Compound, Case, Theory, Remark, "log10(net TOF / s⁻¹) at 150 °C, without competing reactions", "log10(net TOF / s⁻¹) at 250 °C, without competing reactions", "log10(net TOF / s⁻¹) at 350 °C, without competing reactions"
NiAl(110) (clean surface), "reaction [C6H6N]* + Ru(EtCp)2 → EtCp* + [C6H6N]Ru(EtCp) (Ru(EtCp)2 = bis(ethylcyclopentadienyl)ruthenium) at a full inhibitor layer of aniline (bound by aniline → C6H6N* + ½ H2; 4.3 per nm²), less one molecule per cell,, 0.92 nm² slab cell, gas phase at 10 Pa", transition-state theory on rev-vdW-DF2//r2SCAN+rVV10, "not checked against measurements; a higher saddle may lie on the way; a lower path may exist; crowded by its periodic images; from a constrained structure, not a true saddle; with estimated vibrations", -39.2, -31.8, -26.7